Task: estimate the r²SCAN result for Cu2SiTe3 (Cc, monoclinic) (gap: own, wavelength: 589, thickness: 500).
Answer: calculated optical absorption edge minus bandgap 0.14 eV, calculated Kane energy parameter of the lowest vertical band-to-band transition 2.50 eV, index of refraction n for 589 nm light 3.29 and birefringence value (Δn) at λ = 589 nm 0.696

Q: What does an independent-particle absorption spectrum (r2SCAN+D4, shifted to HSE06's gap) give for tetradymite-type Sb2Te2Se?
A: The calculated optical absorption edge minus bandgap is 0.36 eV, the birefringence value (Δn) at λ = 589 nm is 1.444 and the index of refraction n for 589 nm light is 5.71.

Q: What does an independent-particle absorption spectrum (r2SCAN+rVV10, shifted to HSE06's gap) give for magnesium germanium arsenide (I-42d, tetragonal)?
A: The calculated optical absorption edge minus bandgap is 0.21 eV, the birefringence value (Δn) at λ = 589 nm is 0.162 and the index of refraction n for 589 nm light is 3.87.

Q: What does an independent-particle absorption spectrum (r2SCAN, shifted to HSE06's gap) give for GaZnPS (R3m, rhombohedral)?
A: The calculated optical absorption edge minus bandgap is 0.44 eV, the birefringence value (Δn) at λ = 589 nm is 0.057 and the index of refraction n for 589 nm light is 2.79.